Relaxed structures from a DFT study of As on Zn's site in MgZnSe2 (P-4m2)

They can include metastable forms and reference structures, such as a clean host or a free molecule. Learned potentials proposed many of the starting structures, and made any amorphous part.

A periodic cell (AsMg12Se24Zn11, charge +3), relaxed in r2SCAN+rVV10:
48
Lattice="-4.0806 -8.1612 -5.8158 4.0806 -8.1612 5.8158 -8.1612 4.0806 5.8158" pbc="T T T"
Zn -6.247 -6.112 -2.751
Se -2.046 -8.098 -1.611
Se -2.047 -4.148 -1.592
Se -2.044 -12.231 -1.508
Se -6.123 -8.19 -1.543
Se -6.125 -4.033 -1.51
Mg -8.204 -4.153 -0.057
Mg -4.176 -8.125 0.05
Mg -4.172 -4.133 0.076
Se -4.049 -10.183 1.492
Se -0.037 -10.181 1.533
Se -8.147 -6.115 1.518
Se -4.1 -2.052 1.507
Se -0.057 -2.061 1.496
Se 0.043 -14.282 1.584
Se -4.068 -6.134 1.567
Se -0.014 -6.122 1.593
Se -8.218 -2.027 1.593
Zn -10.217 -6.292 2.74
Zn -6.112 -10.186 2.83
Zn -2.08 -10.154 2.918
Zn -6.115 -6.138 2.911
Zn -2.082 -2.087 2.921
As -10.206 -2.04 2.898
Zn -2.052 -6.127 2.971
Zn -5.981 -2.059 3.061
Se -6.101 -12.217 4.228
Se -6.128 -8.184 4.255
Se -2.048 -8.176 4.332
Se 2.042 -8.167 4.319
Se -6.129 -4.113 4.302
Se -2.052 -4.083 4.301
Se -6.108 0.02 4.277
Mg -8.107 3.986 5.73
Mg -0.007 -8.158 5.828
Mg -8.131 -8.057 5.752
Mg -4.122 -8.057 5.751
Mg -4.072 -4.068 5.827
Mg -0.02 -4.061 5.809
Mg -4.071 -0.014 5.822
Mg -8.083 -4.025 5.884
Mg -8.064 -0.066 5.867
Se 0.061 -6.109 7.324
Se -4.097 -2.036 7.343
Se -4.043 -6.118 7.351
Zn -6.105 -5.961 8.583
Zn -1.982 -6.109 8.703
Zn -6.098 -2.039 8.734

A periodic cell (AsMg12Se24Zn11, charge +1), relaxed in r2SCAN+rVV10:
48
Lattice="-4.0806 -8.1612 -5.8158 4.0806 -8.1612 5.8158 -8.1612 4.0806 5.8158" pbc="T T T"
Zn -6.202 -6.114 -2.876
As -2.037 -6.106 -2.893
Se -2.045 -12.262 -1.522
Se -2.056 -8.292 -1.496
Se -6.124 -8.155 -1.534
Se -6.113 -4.065 -1.543
Se -2.052 -3.916 -1.486
Mg -4.132 -8.165 0.034
Mg -8.161 -4.115 -0.045
Mg -4.123 -4.061 0.031
Se -0.092 -14.27 1.463
Se -4.089 -10.209 1.521
Se -0.013 -10.197 1.518
Se -8.143 -6.115 1.513
Se -4.067 -6.111 1.513
Se -0.002 -6.111 1.507
Se -8.052 -2.026 1.462
Se -4.064 -2.015 1.522
Se 0.003 -2.015 1.526
Zn -10.187 -6.22 2.847
Zn -6.13 -10.199 2.889
Zn -2.058 -10.18 2.897
Zn -6.102 -6.116 2.894
Zn -2.032 -6.104 2.899
Zn -2.031 -2.036 2.906
Zn -6.038 -2.029 2.964
Se -6.121 -12.229 4.278
Se -6.114 -8.156 4.269
Se -2.034 -8.147 4.273
Se 2.025 -8.113 4.292
Se -6.121 -4.083 4.284
Se -2.039 -4.071 4.276
Se -6.129 0.021 4.291
Mg -8.148 -8.101 5.762
Mg -4.077 -8.096 5.771
Mg -0.015 -8.146 5.809
Mg -8.131 -4.074 5.832
Mg -4.07 -4.062 5.801
Mg -0.011 -4.071 5.804
Mg -8.135 0.02 5.843
Mg -4.082 0.006 5.809
Se -4.08 -6.098 7.333
Se -0.022 -6.109 7.325
Se -4.082 -2.029 7.325
Zn -2.045 -6.108 8.719
Zn -6.128 -5.992 8.657
Zn -6.116 -2.027 8.693
Mg -4.08 -4.113 11.581

A periodic cell (AsMg12Se24Zn11, charge -1), relaxed in r2SCAN+rVV10 with forces of up to 0.15 eV/Å left:
48
Lattice="-4.0806 -8.1612 -5.8158 4.0806 -8.1612 5.8158 -8.1612 4.0806 5.8158" pbc="T T T"
Zn -6.257 -6.193 -2.855
Zn -1.998 -10.203 -2.78
Se -2.039 -8.171 -1.56
Se -6.132 -4.112 -1.56
Se -1.934 -12.244 -1.464
Se -6.126 -8.213 -1.482
Se -2.044 -3.802 -1.502
Mg -0.062 -8.188 -0.064
Mg -4.004 -12.277 0
Mg -3.998 -8.216 -0.04
Mg -8.155 -4.132 -0.02
Mg -4.1 -4.089 -0.026
Mg -0.005 -4.114 0.002
Mg -0.058 -0.074 0.005
Se -0.314 -14.342 1.423
Se -7.783 -2.083 1.38
Se -4.113 -10.237 1.523
Se -8.162 -6.139 1.516
Se -4.039 -6.135 1.475
Se 0.009 -6.149 1.511
Se -3.978 -2.061 1.531
Se 0.078 -2.092 1.537
Se -0.053 -10.148 1.556
As -10.18 -1.299 2.266
Zn -6.091 -6.111 2.825
Zn -6.154 -10.222 2.881
Zn -2.097 -10.168 2.933
Zn 1.981 -9.991 2.888
Zn -2.02 -6.149 2.906
Zn 2.032 -6.045 2.933
Zn -1.943 -2.055 2.902
Zn -5.959 -2.082 2.976
Se -6.132 -8.153 4.185
Se -6.157 -12.23 4.324
Se -2.158 -8.14 4.326
Se 1.965 -8.05 4.331
Se -6.084 -4.131 4.304
Se -1.977 -4.1 4.287
Se -6.116 -0.015 4.304
Mg -0.102 -8.178 5.824
Mg -4.029 -4.097 5.792
Mg -4.083 -0.02 5.843
Mg -7.975 -8.17 5.945
Mg -4.287 -8.165 5.927
Se -4.111 -2.073 7.328
Se -4.114 -6.069 7.373
Se -0.101 -6.144 7.363
Zn -2.098 -6.114 8.756

A periodic cell (AsMg12Se24Zn11, charge -3), relaxed in r2SCAN+rVV10 with forces of up to 0.15 eV/Å left:
48
Lattice="-4.0806 -8.1612 -5.8158 4.0806 -8.1612 5.8158 -8.1612 4.0806 5.8158" pbc="T T T"
Zn -1.952 -10.155 -2.725
Zn -6.359 -6.102 -2.711
Se -1.861 -12.249 -1.472
Se -1.986 -8.12 -1.471
Se -6.133 -8.168 -1.38
Se -6.331 -4.063 -1.415
Se -2.121 -4.041 -1.436
Mg -3.922 -12.316 0.019
Mg -3.971 -8.136 0.005
Mg -4.156 -3.954 -0.007
Mg -0.032 -8.21 0.052
Mg -8.196 -8.076 0.091
Mg -0.143 -4.014 0.063
Mg -12.039 -3.949 0.095
Mg -8.592 -3.82 0.107
Se -7.379 -1.971 1.315
Se -0.615 -14.276 1.421
As -10.097 -1.984 1.418
Se -4.069 -10.227 1.483
Se -8.209 -5.971 1.483
Se -4.027 -6.034 1.479
Se -0.012 -10.257 1.569
Se 0.045 -6.111 1.554
Se 0.132 -1.983 1.592
Se -3.918 -2.004 1.668
Zn -6.12 -5.977 2.74
Zn -6.148 -10.211 2.812
Zn -2.011 -6.132 2.908
Zn -2.064 -10.242 2.95
Zn 1.984 -10.232 3.034
Zn 2.061 -6.128 2.996
Zn -1.873 -1.991 2.962
Zn -5.917 -1.988 3.164
Se -6.23 -12.327 4.046
Se -6.142 -8.055 3.984
Se 2.08 -8.169 4.346
Se -2.117 -8.142 4.28
Se -1.932 -4.088 4.332
Se -6.08 -4.109 4.361
Se -6.171 0.074 4.423
Mg -4.39 -8.33 5.813
Mg -0.03 -8.221 5.808
Mg -4.011 -4.15 5.824
Mg -7.784 -8.31 5.945
Se -4.241 -6.214 7.268
Se -0.144 -6.196 7.345
Se -4.136 -2.058 7.278
Zn -2.219 -6.241 8.598

A periodic cell (AsMg12Se24Zn11, charge -2, atomic moments summing to 0.5 μB), relaxed in r2SCAN+rVV10:
48
Lattice="-4.0806 -8.1612 -5.8158 4.0806 -8.1612 5.8158 -8.1612 4.0806 5.8158" pbc="T T T"
Mg -4.09 -8.148 -5.765
Zn -6.349 -6.111 -2.753
Zn -1.983 -10.167 -2.749
Se -1.932 -12.26 -1.475
Se -2.005 -8.109 -1.532
Se -2.08 -4.114 -1.538
Se -6.132 -8.179 -1.427
Se -6.286 -4.073 -1.437
Mg -4.098 -4.03 -0.061
Mg -3.984 -12.289 0.022
Mg -3.982 -8.15 -0.022
Mg -0.049 -8.199 0.008
Mg -0.11 -4.067 -0.001
Mg -8.164 -8.094 0.092
Mg -8.434 -3.901 0.158
Se -7.408 -1.914 1.338
As -10.03 -1.949 1.402
Se -0.488 -14.315 1.46
Se -4.098 -10.214 1.503
Se -4.041 -6.071 1.482
Se 0.027 -6.123 1.526
Se -8.174 -6.027 1.541
Se -0.042 -10.223 1.568
Se -3.898 -2.044 1.586
Se 0.113 -2.048 1.558
Zn -6.088 -6.014 2.81
Zn -6.153 -10.2 2.856
Zn -2.013 -6.118 2.888
Zn -1.882 -2.017 2.94
Zn -2.091 -10.225 2.953
Zn 1.959 -10.238 3.023
Zn 2.025 -6.128 2.97
Zn -5.823 -2 3.124
Se -6.143 -8.086 4.112
Se -6.219 -12.257 4.202
Se 1.982 -8.166 4.331
Se -2.121 -8.121 4.268
Se -1.964 -4.087 4.317
Se -6.075 -4.09 4.356
Se -6.12 0.058 4.397
Mg -4.268 -8.168 5.84
Mg -0.092 -8.201 5.833
Mg -4.016 -4.102 5.836
Mg -7.959 -8.241 5.928
Se -4.2 -6.119 7.349
Se -4.127 -2.042 7.326
Se -0.14 -6.164 7.361
Zn -2.172 -6.162 8.691

A periodic cell (AsMg12Se24Zn11, atomic moments summing to 0.5 μB), relaxed in r2SCAN+rVV10 with forces of up to 0.13 eV/Å left:
48
Lattice="-4.0806 -8.1612 -5.8158 4.0806 -8.1612 5.8158 -8.1612 4.0806 5.8158" pbc="T T T"
Zn -6.11 -6.109 -2.99
Se -6.138 -8.143 -1.563
Se -6.157 -4.076 -1.562
Se -2.05 -12.29 -1.519
Se -2.084 -8.447 -1.458
Se -2.092 -3.791 -1.46
Mg -8.203 -4.122 -0.067
Mg -0.04 -16.253 0.041
Mg -0.025 -12.28 0.037
Mg -4.148 -8.181 0.007
Mg -0.019 -4.075 -0.028
Mg -4.159 -4.045 0.003
Se -7.962 -2.032 1.406
Se -4.121 -10.208 1.53
Se -0.032 -10.181 1.493
Se -8.15 -6.125 1.494
Se -4.084 -6.111 1.488
Se -0.018 -6.113 1.486
Se -4.02 -2.006 1.506
Se 0.018 -2.037 1.484
Se 0.053 -14.267 1.588
Zn 1.992 -10.039 2.841
Zn -10.2 -6.27 2.828
Zn -6.158 -10.196 2.902
Zn -2.063 -10.186 2.887
Zn -6.115 -6.118 2.889
Zn -2.045 -6.108 2.877
Zn 2.02 -6.111 2.878
Zn -6.003 -2.019 2.917
Zn -1.986 -2.03 2.892
As -9.687 -2.036 3.304
Se -6.187 -12.227 4.289
Se -6.169 -8.151 4.28
Se -2.067 -8.141 4.267
Se 2.017 -8.09 4.298
Se -6.124 -4.072 4.265
Se -2.048 -4.071 4.264
Se -6.138 0.019 4.276
Mg -4.119 -8.094 5.766
Mg -0.033 -8.13 5.797
Mg -8.171 -4.069 5.782
Mg -4.084 -4.06 5.79
Mg -0.02 -4.071 5.8
Mg -4.084 0.005 5.777
Se -4.109 -6.089 7.324
Se -0.043 -6.102 7.329
Se -4.102 -2.024 7.31
Zn -2.068 -6.097 8.713

A periodic cell (AsMg12Se24Zn11, charge +2, atomic moments summing to 0.7 μB), relaxed in r2SCAN+rVV10:
48
Lattice="-4.0806 -8.1612 -5.8158 4.0806 -8.1612 5.8158 -8.1612 4.0806 5.8158" pbc="T T T"
As -2.04 -6.125 -2.9
Zn -6.224 -6.118 -2.803
Se -2.049 -12.258 -1.506
Se -6.125 -8.181 -1.528
Se -2.053 -8.234 -1.53
Se -6.119 -4.053 -1.512
Se -2.045 -4.022 -1.521
Mg -8.186 -4.143 -0.04
Mg -4.155 -8.153 0.053
Mg -4.14 -4.111 0.06
Se -0.051 -14.292 1.519
Se -4.071 -10.206 1.516
Se -0.024 -10.205 1.531
Se -8.144 -6.126 1.52
Se -0.026 -2.053 1.519
Se -8.114 -2.035 1.525
Se -4.082 -2.043 1.519
Se -4.067 -6.133 1.551
Se -0.009 -6.132 1.561
Zn -10.197 -6.258 2.809
Zn -6.128 -10.2 2.868
Zn -2.066 -10.176 2.915
Zn -6.111 -6.136 2.91
Zn -2.041 -6.124 2.947
Zn -2.056 -2.067 2.921
Zn -6.014 -2.052 3.02
Se -6.112 -12.23 4.261
Se -6.124 -8.18 4.27
Se -2.042 -8.171 4.314
Se 2.034 -8.155 4.314
Se -6.129 -4.108 4.301
Se -2.05 -4.083 4.298
Se -6.118 0.016 4.293
Mg -0.01 -8.161 5.826
Mg -8.142 -8.099 5.766
Mg -4.103 -8.089 5.768
Mg -4.078 -4.075 5.819
Mg -0.019 -4.074 5.815
Mg -4.079 -0.014 5.822
Mg -8.132 4.004 5.758
Mg -8.111 -4.064 5.866
Mg -8.099 -0.04 5.863
Se -4.058 -6.118 7.344
Se 0.017 -6.117 7.332
Se -4.091 -2.044 7.338
Zn -6.112 -5.998 8.63
Zn -2.016 -6.114 8.718
Zn -6.106 -2.047 8.723

A periodic cell (AsMg12Se24Zn11, charge -2, atomic moments summing to 0.5 μB), relaxed in r2SCAN+rVV10:
48
Lattice="-4.0806 -8.1612 -5.8158 4.0806 -8.1612 5.8158 -8.1612 4.0806 5.8158" pbc="T T T"
Mg -4.067 -8.101 -5.752
Zn -6.103 -6.102 -3.036
Se -6.148 -8.147 -1.607
Se -6.144 -4.067 -1.589
Se -2.02 -12.402 -1.531
Se -2.09 -3.773 -1.507
As -2.136 -6.453 -1.397
Se -2.146 -9.068 -1.256
Mg -0.16 -7.954 -0.173
Mg -4.086 -7.932 -0.105
Mg -4.088 -4.14 -0.058
Mg -4.051 -12.101 -0.004
Mg -8.138 -4.016 0.001
Mg -0.036 -12.244 0.096
Se -8.125 -6.159 1.448
Se -0.011 -2.124 1.409
Se -0.007 -10.068 1.465
Se -8.224 -2.059 1.537
Se -4.073 -2.045 1.481
Se 0.035 -14.272 1.564
Se -4.151 -10.072 1.552
Se 0.014 -6.105 1.597
Se -4.159 -6.056 1.656
Zn -10.21 -6.428 2.677
Zn -6.168 -2.038 2.76
Zn -2.012 -2.03 2.838
Zn -6.137 -10.196 2.941
Zn -2.038 -10.157 2.859
Zn 2.054 -6.219 2.929
Zn -2.049 -6.088 2.933
Zn -6.193 -6.112 3.007
Se -6.136 -0.014 4.238
Se -6.132 -12.245 4.303
Se -6.169 -8.161 4.347
Se 2.068 -8.181 4.316
Se -2.056 -8.134 4.3
Se -6.166 -4.018 4.288
Se -2.025 -4.024 4.289
Mg -8.236 -0.125 5.698
Mg -4.083 -0.034 5.741
Mg -0.002 -8.139 5.804
Mg -4.098 -4.058 5.768
Mg -4.091 -8.233 5.853
Se -4.072 -6.094 7.281
Se -0.05 -6.055 7.29
Se -4.087 -2.043 7.323
Zn -6.15 -6.002 8.605
Zn -2.062 -6.103 8.715

A periodic cell (AsMg12Se24Zn11, charge -2, atomic moments summing to 0.5 μB), relaxed in r2SCAN+rVV10:
48
Lattice="-4.0806 -8.1612 -5.8158 4.0806 -8.1612 5.8158 -8.1612 4.0806 5.8158" pbc="T T T"
Zn -1.982 -10.154 -2.747
Zn -6.375 -6.108 -2.738
Se -1.919 -12.242 -1.473
Se -1.997 -8.087 -1.54
Se -2.088 -4.1 -1.523
Se -6.135 -8.172 -1.421
Se -6.282 -4.069 -1.432
Mg -3.974 -12.283 0.021
Mg -0.046 -8.182 0.009
Mg -3.976 -8.134 -0.029
Mg -0.121 -4.053 0.011
Mg -4.1 -4.021 -0.046
Mg -8.176 -8.106 0.086
Mg -12.183 -4.04 0.07
Mg -8.438 -3.931 0.132
Se -0.545 -14.298 1.445
As -10.11 -1.989 1.386
Se -7.474 -1.956 1.361
Se -4.079 -10.203 1.494
Se -4.041 -6.068 1.49
Se 0.033 -6.113 1.538
Se -8.175 -6.041 1.539
Se -0.033 -10.207 1.569
Se -3.915 -2.034 1.597
Se 0.109 -2.034 1.568
Zn -6.141 -10.207 2.835
Zn -6.093 -6.032 2.817
Zn -2.011 -6.119 2.896
Zn -1.894 -2.009 2.945
Zn -2.08 -10.225 2.952
Zn 1.965 -10.229 3.033
Zn 2.04 -6.114 2.977
Zn -5.854 -2.002 3.116
Se -6.131 -8.107 4.118
Se -6.206 -12.273 4.166
Se 2.032 -8.157 4.332
Se -2.092 -8.128 4.28
Se -1.96 -4.084 4.319
Se -6.076 -4.096 4.352
Se -6.136 0.053 4.395
Mg -4.241 -8.195 5.832
Mg -0.042 -8.195 5.825
Mg -4.018 -4.116 5.832
Mg -7.947 -8.23 5.939
Se -4.21 -6.142 7.334
Se -4.123 -2.052 7.319
Se -0.148 -6.162 7.354
Zn -2.186 -6.181 8.672

A periodic cell (AsMg12Se24Zn11, charge -2, atomic moments summing to 0.5 μB), relaxed in r2SCAN+rVV10:
48
Lattice="-4.0806 -8.1612 -5.8158 4.0806 -8.1612 5.8158 -8.1612 4.0806 5.8158" pbc="T T T"
Zn -6.099 -6.109 -3.066
Se -6.113 -8.161 -1.642
Se -6.128 -4.081 -1.616
Se -1.996 -12.282 -1.521
Se -2.076 -3.504 -1.468
Se -2.104 -8.787 -1.423
As -2.1 -6.156 -1.377
Mg -4.062 -7.956 -0.11
Mg -0.133 -7.928 -0.144
Mg -4.046 -4.243 -0.124
Mg -4.056 -12.152 -0.018
Mg -12.202 -4.042 0.046
Mg -8.119 -4.003 -0.015
Mg 0 -12.255 0.088
Se -0.012 -10.055 1.419
Se -8.103 -6.149 1.425
Se 0.02 -2.161 1.371
Se 0.047 -14.282 1.544
Se -4.11 -10.096 1.498
Se -8.218 -2.053 1.537
Se -4.074 -2.106 1.454
Se 0.044 -6.093 1.628
Se -4.142 -6.096 1.66
Zn -10.197 -6.355 2.669
Zn -6.148 -2.034 2.747
Zn -2.023 -10.17 2.843
Zn -1.996 -2.048 2.782
Zn -6.103 -10.184 2.901
Zn -2.034 -6.107 2.941
Zn -6.186 -6.112 2.997
Se -6.12 -0.009 4.215
Se -6.107 -12.235 4.269
Se -6.145 -8.167 4.328
Se -2.041 -8.163 4.293
Se 2.093 -8.092 4.293
Se -6.161 -4.016 4.28
Se -2.015 -4.027 4.267
Mg -8.249 -0.208 5.629
Mg -4.085 -4.021 5.742
Mg -4.054 -0.014 5.704
Mg -4.078 -8.231 5.847
Mg 0.025 -8.199 5.785
Se -4.051 -6.066 7.237
Se -0.044 -6.099 7.261
Se -4.067 -2.008 7.308
Zn -6.131 -5.866 8.515
Zn -2.053 -6.099 8.695
Zn -6.069 -2.026 8.765

A periodic cell (AsMg24Se48Zn23, charge +1), relaxed in r2SCAN+rVV10:
96
Lattice="0 8.1612 11.6317 8.1612 -12.2419 0 8.1612 12.2419 0" pbc="T T T"
Se 8.058 -10.204 1.458
Se 8.155 -6.112 1.526
Se 4.089 -2.046 1.531
Se 8.166 -2.034 1.526
Se 12.243 -2.033 1.525
Se 4.187 2.041 1.463
Se 8.176 2.043 1.522
Se 12.227 2.041 1.517
Se 4.084 6.129 1.53
Se 8.164 6.118 1.524
Se 12.238 6.118 1.522
Se 8.156 10.194 1.528
Zn 6.109 -6.111 2.9
Zn 10.197 -5.998 2.857
Zn 6.135 -2.053 2.905
Zn 10.205 -2.012 2.898
As 2.036 2.043 2.922
Zn 10.203 2.04 2.92
Zn 6.132 6.133 2.902
Zn 10.202 6.096 2.898
Zn 10.205 10.082 2.856
Zn 6.112 10.191 2.903
Zn 6.209 2.043 2.963
Zn 14.193 2.043 2.951
Se 6.122 -4.083 4.285
Se 10.201 -4.038 4.296
Se 6.113 -0.008 4.283
Se 10.2 0.009 4.294
Se 14.285 -0.004 4.279
Se 6.113 4.09 4.284
Se 10.198 4.073 4.291
Se 14.284 4.089 4.28
Se 10.204 8.123 4.295
Se 6.123 8.162 4.285
Se 10.201 12.091 4.347
Se 2.037 4.238 4.354
Mg 8.154 -4.071 5.815
Mg 8.164 0 5.821
Mg 12.236 0.001 5.82
Mg 8.163 4.087 5.821
Mg 12.235 4.088 5.819
Mg 4.087 8.172 5.812
Mg 8.156 8.151 5.813
Mg 12.249 8.151 5.815
Mg 4.127 -0.02 5.86
Mg 4.127 4.105 5.863
Mg 16.266 4.101 5.861
Mg 8.106 12.22 5.86
Se 8.161 -2.038 7.344
Se 4.065 2.042 7.33
Se 8.158 2.042 7.341
Se 12.249 2.043 7.341
Se 8.161 6.122 7.344
Se 12.244 6.122 7.346
Se 4.086 10.204 7.343
Se 8.162 10.184 7.348
Se 12.236 10.183 7.347
Se 8.174 14.281 7.329
Se 8.162 -6.102 7.352
Se 4.078 6.144 7.351
Zn 6.121 -2.042 8.713
Zn 10.204 -2.04 8.707
Zn 6.117 2.041 8.714
Zn 10.204 2.049 8.715
Zn 2.04 6.122 8.727
Zn 6.125 6.121 8.72
Zn 10.202 6.122 8.721
Zn 14.279 6.125 8.725
Zn 6.12 10.196 8.723
Zn 10.2 10.196 8.728
Zn 6.126 14.284 8.72
Zn 10.2 14.28 8.733
Se 6.11 -0.004 10.093
Se 10.205 -0.005 10.103
Se 2.041 4.083 10.103
Se 6.117 4.078 10.093
Se 10.202 4.081 10.105
Se 14.285 4.081 10.097
Se 2.043 8.173 10.107
Se 6.128 8.16 10.104
Se 10.201 8.16 10.104
Se 14.274 8.171 10.104
Se 6.136 12.24 10.098
Se 10.203 12.238 10.099
Mg 8.154 0.062 11.582
Mg 4.084 4.069 11.622
Mg 8.155 4.099 11.62
Mg 12.245 4.098 11.623
Mg 4.089 8.103 11.589
Mg 8.166 8.16 11.629
Mg 12.234 8.157 11.627
Mg 8.17 12.247 11.628
Mg 12.237 12.247 11.626
Mg 4.093 12.304 11.587
Mg 8.157 16.31 11.623
Mg 8.155 20.34 11.585

A periodic cell (AsMg24Se48Zn23, charge -1), relaxed in r2SCAN+rVV10:
96
Lattice="0 8.1612 11.6317 8.1612 -12.2419 0 8.1612 12.2419 0" pbc="T T T"
Mg 4.073 -4.088 0.005
Mg 12.23 0.023 0.007
Mg 8.156 8.155 0.017
Mg 8.134 12.162 0.003
Mg 8.335 -8.144 0.109
Mg 3.898 4.106 0.108
Se 4.422 1.992 1.349
Se 7.856 -10.249 1.388
Se 8.144 -6.034 1.535
Se 4.065 -2.08 1.549
Se 8.163 -2.001 1.526
Se 12.24 -2.005 1.536
Se 8.222 2.058 1.531
Se 12.202 2.058 1.532
Se 8.16 6.107 1.531
Se 12.225 6.109 1.523
Se 4.085 6.207 1.547
Se 8.171 10.163 1.56
As 2.059 2.789 2.275
Zn 6.101 -6.097 2.899
Zn 10.187 -5.904 2.895
Zn 6.115 -2.033 2.903
Zn 10.199 -1.94 2.911
Zn 10.211 2.069 2.939
Zn 6.122 6.133 2.913
Zn 10.195 6.111 2.914
Zn 6.127 10.207 2.922
Zn 6.233 2.004 2.962
Zn 14.18 2.005 2.977
Zn 10.208 10.208 3.021
Se 6.104 -4.072 4.302
Se 10.19 -3.923 4.331
Se 2.039 -0.032 4.291
Se 6.132 -0.023 4.33
Se 10.204 0.055 4.333
Se 6.111 4.081 4.287
Se 10.196 4.093 4.315
Se 14.275 4.098 4.287
Se 2.028 4.38 4.34
Se 10.194 8.11 4.321
Se 6.121 8.164 4.311
Se 6.113 12.219 4.343
Mg 8.138 -4.069 5.829
Mg 4.012 -0.036 5.786
Mg 4.073 4.07 5.814
Mg 8.145 4.099 5.818
Mg 12.247 4.112 5.821
Mg 16.307 4.08 5.82
Mg 4.079 8.173 5.828
Mg 8.159 8.193 5.843
Mg 12.23 8.197 5.841
Mg 8.234 12.204 5.796
Mg 8.16 -0.007 5.856
Mg 12.244 -0.003 5.864
Se 8.147 -6.116 7.348
Se 4.08 2.026 7.327
Se 8.14 2.065 7.336
Se 12.265 2.076 7.336
Se 4.068 6.122 7.34
Se 8.164 6.13 7.341
Se 12.233 6.139 7.348
Se 8.164 14.274 7.326
Se 8.141 -2.047 7.372
Se 4.083 10.194 7.372
Se 8.122 10.211 7.394
Se 12.265 10.216 7.392
Zn 10.194 -2.054 8.722
Zn 6.104 2.027 8.741
Zn 10.203 2.078 8.679
Zn 2.029 6.118 8.73
Zn 6.116 6.13 8.704
Zn 10.197 6.139 8.73
Zn 14.27 6.141 8.732
Zn 10.194 10.222 8.717
Zn 6.143 14.276 8.739
Zn 10.201 14.28 8.705
Zn 6.124 -1.985 8.792
Zn 6.098 10.254 8.798
Se 10.197 0.03 10.007
Se 2.032 4.075 10.108
Se 6.103 4.099 10.091
Se 10.199 4.096 10.105
Se 14.29 4.098 10.1
Se 6.117 8.147 10.094
Se 2.028 8.156 10.125
Se 10.191 8.177 10.112
Se 14.267 8.158 10.111
Se 10.196 12.254 10.117
Se 6.202 0.048 10.164
Se 6.029 12.296 10.159
Mg 8.14 4.128 11.612
Mg 12.252 4.125 11.623
Mg 4.088 8.079 11.622
Mg 8.14 8.19 11.63
Mg 8.113 12.244 11.613
Mg 12.274 12.242 11.612

A periodic cell (AsMg24Se48Zn23, charge -2, atomic moments summing to 0.5 μB), relaxed in r2SCAN+rVV10:
96
Lattice="0 8.1612 11.6317 8.1612 -12.2419 0 8.1612 12.2419 0" pbc="T T T"
Mg 8.153 -4.076 0.004
Mg 12.239 -4.064 0.006
Mg 0.062 0.009 0.034
Mg 8.065 0.035 0.013
Mg 12.252 0.033 0.014
Mg 8.153 8.176 0
Mg 8.334 -8.214 0.081
Mg 3.847 0.096 0.138
Mg 3.904 4.08 0.058
Se 4.872 2.103 1.251
Se 7.721 -10.228 1.41
As 2.269 2.08 1.377
Se 8.179 -6.103 1.534
Se 8.162 -2.019 1.523
Se 12.239 -2.013 1.533
Se 12.187 2.066 1.534
Se 8.154 6.117 1.517
Se 12.233 6.144 1.507
Se 4.049 6.159 1.546
Se 4.054 -2.025 1.555
Se 8.311 2.051 1.561
Se 8.185 10.191 1.552
Zn 6.122 -6.11 2.882
Zn 6.112 -2.001 2.889
Zn 10.2 -2.012 2.917
Zn 6.104 6.134 2.887
Zn 10.198 6.128 2.898
Zn 6.138 10.237 2.91
Zn 10.19 -6.173 3.007
Zn 14.132 2.048 3.028
Zn 10.249 2.053 2.969
Zn 10.207 10.264 3.03
Zn 6.383 2.067 3.094
Se 2.037 4.01 4.213
Se 6.099 -4.059 4.274
Se 10.188 -4.04 4.296
Se 10.216 0.01 4.329
Se 2.044 0.054 4.269
Se 6.136 4.144 4.348
Se 10.195 4.112 4.314
Se 14.252 4.128 4.315
Se 10.188 8.138 4.315
Se 6.119 8.181 4.289
Se 6.143 -0.015 4.356
Se 14.273 -0.012 4.355
Mg 0.067 4.079 5.737
Mg 8.137 -4.082 5.801
Mg 4.007 -0.005 5.799
Mg 3.984 4.063 5.762
Mg 12.232 4.151 5.828
Mg 4.072 8.155 5.81
Mg 8.15 8.197 5.835
Mg 12.233 8.195 5.825
Mg 8.244 12.231 5.798
Mg 8.178 0.003 5.859
Mg 12.247 -0.007 5.866
Mg 8.163 4.16 5.85
Se 8.109 -6.141 7.293
Se 8.131 -2.053 7.338
Se 4.081 2.042 7.343
Se 8.136 2.093 7.312
Se 12.257 2.093 7.299
Se 4.086 6.097 7.303
Se 4.09 10.182 7.348
Se 8.171 14.296 7.314
Se 8.155 6.176 7.38
Se 12.211 6.166 7.363
Se 8.129 10.214 7.387
Se 12.245 10.213 7.377
Zn 10.2 2.117 8.644
Zn 2.014 6.097 8.63
Zn 10.186 -2.051 8.691
Zn 6.106 2.035 8.74
Zn 14.269 6.146 8.724
Zn 6.086 6.167 8.738
Zn 10.188 10.214 8.732
Zn 6.144 14.285 8.693
Zn 10.196 14.27 8.713
Zn 6.118 -2.017 8.781
Zn 10.185 6.184 8.76
Zn 6.096 10.197 8.807
Se 10.189 0.069 9.948
Se 2.002 8.111 9.994
Se 6.194 0.032 10.14
Se 2.027 4.086 10.087
Se 6.115 4.101 10.105
Se 10.197 4.117 10.105
Se 14.273 4.093 10.094
Se 14.29 8.151 10.118
Se 10.183 12.247 10.135
Se 6.042 12.299 10.1
Se 6 8.139 10.154
Se 10.166 8.195 10.163
Mg 4.065 4.129 11.625
Mg 8.088 12.226 11.628
Mg 12.275 12.251 11.62
